First-principles data

| crystal | symmetry | system | theory | remark | lattice thermal conductivity along the a axis within a single 100 nm grain [W m-1 K-1] | b-axis lattice thermal conductivity of a single 100 nm grain [W m-1 K-1] | lattice thermal conductivity κ_L of an individual 100 nm crystallite along the c axis [W m-1 K-1] |
|---|---|---|---|---|---|---|---|
| CaB2C2 | I4/mcm, tetragonal | at 300 K | r2SCAN meta-GGA | - | 32 | 32 | 9.1 |
| cristobalite-type BPO4 | - | at 600 K | r2SCAN meta-GGA | - | 17 | 17 | 15 |
| Ge3O4 | P42/mbc, tetragonal | at 300 K | r2SCAN meta-GGA | - | 3.9 | 3.9 | 8.2 |
| NaAlP2S6 | Fdd2, orthorhombic | at 300 K | r2SCAN meta-GGA | - | 0.92 | 1.5 | 1.7 |
| lithium thorium phosphide (Li2ThP2) | P-3m1, trigonal | at 600 K | r2SCAN meta-GGA | - | 2.9 | 2.9 | 1.3 |
| BaMn3(P2O7)2 | P21/c, monoclinic | at 600 K | r2SCAN+U | - | 1.4 | 1.1 | 1.3 |
| indium chromium oxide (InCrO3) | R-3, rhombohedral | at 600 K | r2SCAN+U | - | 4.3 | 4.3 | 4.2 |
| gallium sulfide (Ga2S3) | Imm2, orthorhombic | at 300 K | r2SCAN meta-GGA | - | 13 | 5.1 | 4.4 |
| barium palladium rhodium oxide (BaPdRhO6) | P312, trigonal | at 600 K | r2SCAN meta-GGA | - | 3.1 | 3.1 | 1.2 |
| calcium magnesium nitride (CaMg2N2) | P-3m1, trigonal | at 300 K | r2SCAN meta-GGA | - | 11 | 11 | 9.3 |
| AmI2 | P21/c | at 300 K | r2SCAN+rVV10 | - | 0.40 | 0.65 | 0.50 |
| Cu2ZnGeTe3S | Cm, monoclinic | at 300 K | r2SCAN+rVV10 | - | 3.7 | 3.6 | 3.1 |
| magnesium indium gallium selenide (MgInGaSe4) | I-4, tetragonal | at 600 K | r2SCAN+rVV10 | - | 1.6 | 1.6 | 1.8 |
| potassium ytterbium sulfide (KYbS2) | R-3m, rhombohedral | at 300 K | r2SCAN meta-GGA | - | 5.9 | 5.9 | 1.5 |
| BaTeF | C2/m, monoclinic | at 300 K | r2SCAN+rVV10 | - | 1.5 | 1.9 | 0.95 |
| manganese niobium oxide (Mn4Nb2O9) | P-3c1, trigonal | at 600 K | r2SCAN+U | - | 2.1 | 2.1 | 2.1 |
| barium yttrium indium selenide (Ba2YInSe5) | Cmc21, orthorhombic | at 600 K | r2SCAN+rVV10 | - | 1.3 | 0.49 | 0.60 |
| AgInSiSe4 | I-4, tetragonal | at 300 K | r2SCAN+rVV10 | - | 0.90 | 0.90 | 1.0 |
| Sr2Pd3O8 | C2/m | at 600 K | r2SCAN meta-GGA | - | 3.0 | 4.7 | 4.8 |
| nickel manganese chromium oxide (NiMnCr2O6) | R3, rhombohedral | at 600 K | r2SCAN+U | - | 7.7 | 7.7 | 7.4 |
| magnesium aluminum selenide (MgAl2Se4) | R-3m, rhombohedral | at 600 K | r2SCAN+rVV10 | - | 5.4 | 5.4 | 0.56 |
| barium silver phosphide (BaAgP) | P63/mmc, hexagonal | at 300 K | r2SCAN+rVV10 | - | 3.1 | 3.1 | 3.2 |
| cobalt germanide (CoGe) | Pnma, orthorhombic | at 600 K | r2SCAN meta-GGA | - | 7.7 | 5.2 | 5.3 |
| GeSiS3 | P21/c, monoclinic | at 300 K | r2SCAN+rVV10 | - | 0.77 | 0.82 | 2.5 |
| silver scandium titanium sulfide (Ag2Sc2TiS6) | P-31m, trigonal | at 300 K | r2SCAN meta-GGA | - | 1.3 | 1.3 | 0.50 |
| 1:2 ordered perovskite Ba3MgTa2O9 | - | at 300 K | r2SCAN meta-GGA | - | 4.6 | 4.6 | 3.8 |
| Mg3CoO4 | Cmmm | at 600 K | r2SCAN+U | - | 8.5 | 7.5 | 9.4 |
| tantalum sulfide (TaS3) | C2/m, monoclinic | at 300 K | r2SCAN+rVV10 | metallic, and in good metals electrons carry most of the heat; the lattice part leaves out scattering by electrons, so may be too high | 0.63 | 12 | 1.7 |
| PSe | C2/m, monoclinic | at 300 K | r2SCAN+rVV10 | - | 0.62 | 10 | 0.87 |
| K4GeO4 | P-1, triclinic | at 300 K | r2SCAN meta-GGA | - | 1.1 | 0.96 | 1.1 |
| strontium bismuth phosphide (Sr3BiP) | Pnma, orthorhombic | at 600 K | r2SCAN+rVV10 | - | 0.42 | 0.48 | 0.39 |
| hafnium vanadium oxide (HfVO4) | P2/c, monoclinic | at 600 K | r2SCAN+U | - | 3.5 | 2.9 | 3.9 |